Calculated properties

formula  symmetry  case  method  remark  result
Hf2SnSe6  C2/m  +1.8% shear strain between [010] and [100]  rev-vdW-DF2  -  strain energy 0.514 meV atom⁻¹; shear stress τ 0.351 GPa
NbP2  C2/m, #12  -3% equibiaxial strain in (010)  r²SCAN  -  strain energy 37.70 meV atom⁻¹; direction-averaged in-plane stress σ_ip (positive for tension) -12.62 GPa
Au4Cu3In  I4/mmm  +0.8% uniaxial strain along [100]  PET-OMAD-S (machine-learned potential)  -  strain energy 0.141 meV atom⁻¹; longitudinal stress in uniaxial tension (+) or compression (−) 0.387 GPa
GaIn5P3Sb3  P3m1, #156  +1.2% strain applied along the [0001] axis  GGA-PBEsol  -  strain energy 1.151 meV atom⁻¹; longitudinal stress in uniaxial tension (+) or compression (−) 1.076 GPa
InSb2Zn2  I4/mmm, #139  +1.2% equibiaxial strain in (110)  PET-MAD-S 1.6 (machine-learned potential)  -  strain energy 0.479 meV atom⁻¹; direction-averaged in-plane stress σ_ip (positive for tension) 0.278 GPa
alpha-CuGaO2  -  +3.38% shear deformation between [1-100] and [0001]  GGA-PBEsol  -  strain energy 1.172 meV atom⁻¹; shear stress τ 1.001 GPa
Hg6S4SeTe  P3m1, #156  uniaxial [11-20] strain of -3%, laterally clamped  GGA-PBEsol  -  strain energy 5.776 meV atom⁻¹; longitudinal stress in uniaxial tension (+) or compression (−) -2.256 GPa
D8m Mo5Si3  -  uniaxial [110] strain of +1.5%, laterally clamped  PET-OMat-S (machine-learned potential)  -  strain energy 4.040 meV atom⁻¹; longitudinal stress in uniaxial tension (+) or compression (−) 5.914 GPa
GaGeMn  P4/nmm, #129  +2.4% equibiaxial strain in (001)  WC  -  strain energy 13.36 meV atom⁻¹; direction-averaged in-plane stress σ_ip (positive for tension) 5.571 GPa
Ca4O5Zn  I4, #79  +0.5% equibiaxial strain in (001)  rigid-ion Morse (force field)  -  strain energy 0.576 meV atom⁻¹; direction-averaged in-plane stress σ_ip (positive for tension) 1.426 GPa
As3In5P2  I-4m2, #119  +1.6% equibiaxial strain in (110)  SOGGA11  -  strain energy 2.225 meV atom⁻¹; direction-averaged in-plane stress σ_ip (positive for tension) 0.856 GPa
Cu2Rh5  Immm, #71  -2.4% strain applied along the [001] axis  GGA-PBEsol  -  strain energy 7.689 meV atom⁻¹; longitudinal stress in uniaxial tension (+) or compression (−) -8.063 GPa
Al3Ni  Pmmm, #47  +1.6% equibiaxial strain in (001)  GGA-PBEsol  doubtful  strain energy 1.714 meV atom⁻¹
Ag2Al2S3Te  C2  +1.6% uniaxial strain along [001], other dimensions held  MS-PBEl  -  strain energy 1.241 meV atom⁻¹; longitudinal stress in uniaxial tension (+) or compression (−) 1.112 GPa
MgO3Si post-perovskite  Cmcm, #63  -1.2% strain applied along the [100] axis  r²SCAN  -  strain energy 2.476 meV atom⁻¹; longitudinal stress in uniaxial tension (+) or compression (−) -7.709 GPa
BrCl2Cs3  P-6m2, #187  +0.8% strain applied along the [0001] axis  GGA-PBEsol  -  strain energy 0.156 meV atom⁻¹; longitudinal stress in uniaxial tension (+) or compression (−) 0.169 GPa
Al4Co5  I4/mmm, #139  -1.5% equibiaxial strain in (001)  GGA-PBEsol  -  strain energy 4.365 meV atom⁻¹; direction-averaged in-plane stress σ_ip (positive for tension) -3.678 GPa
bcc Nb  -  +5.4% shear deformation between [110] and [001]  DFT-LDA  doubtful: the k-mesh, or the interpolation on it, may be too coarse  strain energy 1.675 meV atom⁻¹; shear stress τ 0.648 GPa
Al8As5PSb2  R3m, #160  (11-20)-plane biaxial strain: +1%, cell clamped out of plane  PET-OMat-S (machine-learned potential)  -  strain energy 2.325 meV atom⁻¹; direction-averaged in-plane stress σ_ip (positive for tension) 1.477 GPa
LaSc3As4Se4  Pm  +0.75% biaxial strain in the (010) plane  PET-MAD-S 1.6 (machine-learned potential)  -  strain energy 0.843 meV atom⁻¹; direction-averaged in-plane stress σ_ip (positive for tension) 0.809 GPa
BGa4In3Sb8  P3m1, #156  uniaxial [11-20] strain of +2.4%, laterally clamped  r²SCAN  -  strain energy 4.349 meV atom⁻¹; longitudinal stress in uniaxial tension (+) or compression (−) 1.914 GPa
Pb3S4Sn  Pmm2, #25  +1.2% strain applied along the [010] axis  rev-vdW-DF2  -  strain energy 0.674 meV atom⁻¹; longitudinal stress in uniaxial tension (+) or compression (−) 0.737 GPa
α-Bi2O3  P21/c, #14  (001)-plane biaxial strain: +4.5%, cell clamped out of plane  GGA-PBEsol  -  strain energy 24.41 meV atom⁻¹; direction-averaged in-plane stress σ_ip (positive for tension) 4.543 GPa
fcc Au  -  +2.4% strain applied along the [110] axis  r²SCAN+D3(BJ)  doubtful: the k-mesh, or the interpolation on it, may be too coarse  strain energy -1.702 meV atom⁻¹; longitudinal stress in uniaxial tension (+) or compression (−) -0.360 GPa
Ca4GeS3Te2  C2, #5  -2.4% strain applied along the [100] axis  SevenNet-l3i5 (machine-learned potential)  -  strain energy 3.204 meV atom⁻¹; longitudinal stress in uniaxial tension (+) or compression (−) -1.593 GPa
CdMg2O7Zn4  R3m, #160  -3% strain applied along the [0001] axis  MACE-MPA-0 (machine-learned potential)  -  strain energy 6.315 meV atom⁻¹; longitudinal stress in uniaxial tension (+) or compression (−) -5.091 GPa
BaSrAgBi  F-43m  +2% biaxial strain in the (111) plane  AM05  -  strain energy 5.126 meV atom⁻¹; direction-averaged in-plane stress σ_ip (positive for tension) 1.184 GPa
Nb3P8Ta  P1, #1  +1.2% equibiaxial strain in (001)  GAM  doubtful: it relaxed to a cell whose proportions differ from the given one's by over 8%  strain energy 2.571 meV atom⁻¹; direction-averaged in-plane stress σ_ip (positive for tension) 2.489 GPa
HgMg2Se4Zn  Cm, #8  +2% strain applied along the [100] axis  BEEF-vdW  -  strain energy 1.959 meV atom⁻¹; longitudinal stress in uniaxial tension (+) or compression (−) 1.164 GPa
AsAu2PSr2  P-6m2, #187  -1.2% strain applied along the [11-20] axis  PBEsol+D3  -  strain energy 1.282 meV atom⁻¹; longitudinal stress in uniaxial tension (+) or compression (−) -1.527 GPa
HfSe10Sn4  P-3m1, #164  +0.75% equibiaxial strain in (0001)  SevenNet-l3i5+D3(BJ) (machine-learned potential)  -  strain energy 0.926 meV atom⁻¹; direction-averaged in-plane stress σ_ip (positive for tension) 0.749 GPa
WC-type NNb  P-6m2, #187  +4.5% shear deformation between [11-20] and [1-100]  PET-MAD-S 1.6 (machine-learned potential)  -  strain energy 11.71 meV atom⁻¹; shear stress τ 7.772 GPa